Simulation summary

| Crystal | System | Functional | Remark | Result |
|---|---|---|---|---|
| clean Ir(111) surface | reacted SiH4 (split into SiH (on Ir) and 3 × H (on Ir)), coverage 0.98 per nm² | r2SCAN on r2SCAN+rVV10 geometries | other products may be lower | Φ_(surface+adsorbate) 4.95 eV |
| InGaZnO4 with an amorphous structure | Ga atom (neighbours O at 1.86, 1.88, 1.95, 2.01 and 2.02 Å; nearest metal Zn at 2.79 Å; 2.38 Å from the defect) at an O vacancy (charge +2; the missing O was bonded to 1 In, 2 Ga and 1 Zn; nearest metals In at 2.3 Å, Zn at 2.3 Å, Ga at 2.4 Å, Ga at 2.7 Å and Ga at 2.9 Å) | HSE06 on r2SCAN geometries | such values missed their lab check; a learned potential made the glass; includes a lasting rearrangement of the glass | gallium-71 quadrupolar coupling C_Q 13.7 MHz; electric field gradient asymmetry parameter 0.74 |